DFT results

Task: estimate the PBEsol result for NiTiSi [P63mc, #186].
Answer: theoretical band gap 0.0 eV

Q: What does r²SCAN give for FeTi2H2 [I4/mmm, #139] (remark: without LO-TO splitting)?
A: The highest zone-center phonon frequency is 1313 cm⁻¹.

Q: What does r2SCAN+SOC give for Ta3C2 [P4/mbm, #127]?
A: The formation energy is -0.2 eV per atom.

Q: What does N12 give for Cd3GeN [Pm-3m, #221]?
A: The volume is 19 Å³ per atom.

Task: estimate the MACE-MPA-0 (machine-learned potential) result for Co3RuY2 [R-3m, #166].
Answer: shear modulus (Hill average) 31.81 GPa, Young's modulus (Hill average) 87.18 GPa, elastic constant C11 153.8 GPa, elastic constant C12 90.66 GPa, elastic constant C13 88.42 GPa and elastic constant C33 166.7 GPa

Task: estimate the PET-OMat-S (machine-learned potential) result for CdZn3SeTe3 [Pmm2] (remark: without LO-TO splitting).
Answer: highest zone-center phonon frequency 186 cm⁻¹

Q: What does LDA give for MgPb2Zn2Se5 [I-4m2]?
A: The formation energy is -0.5 eV per atom.

Task: estimate the DD-RSH-CAM result for LiZn2AlSe4 [I-4].
Answer: theoretical smallest direct gap 3.643 eV